Simulation summary

compound; space group; theory; remark; enthalpy of formation [eV/atom]; experiment
Sn2AlAgLi4; #12; PBEsol; -; -0.3; -
CdYNaN2; #115; LDA; -; -0.5; -
TaTiSi4; #38; PET-OMat-S (machine-learned potential); -; -0.4; -
CrMn2Sn; Fm-3m; PET-OMat-S (machine-learned potential); -; 0.2; -
MoZrHfN3; #107; PBEsol; -; -1.4; -
GeSi2O6; #5; PBE; -; -2.4; -
CuMg4O5; #87; MACE-MPA-0 (machine-learned potential); -; -2.4; -
TiSSe; #156; PBE+D3(BJ); -; -1.3; -
Sc2LaSbO6; #155; PBE; -; -2.9; -
AlGa5P4As2; #8; MACE-MPA-0 (machine-learned potential); -; -0.4; -
Sn2LaCsS6; #123; r²SCAN; doubtful: it includes the strain energy of another functional's geometry; -1.0; -
MoSeTe; P-6m2; PBEsol; doubtful: it includes the strain energy of another functional's geometry; -0.4; -
Sb2Se3; #12; PBEsol; doubtful: it includes the strain energy of another functional's geometry; -0.2; Sb2Se3 (Pnma): formation enthalpy = -128.7 kJ/mol (298.15 K, weighted average of two determinations, calorimetry)
TiZr5N6; #12; MACE-MPA-0 (machine-learned potential); -; -1.7; -
ScGe2GaSe5; #156; PBEsol; doubtful: it includes the strain energy of another functional's geometry; -0.7; -
GaAl4BN6; P3m1; optB88-vdW; doubtful: it includes the strain energy of another functional's geometry; -1.3; -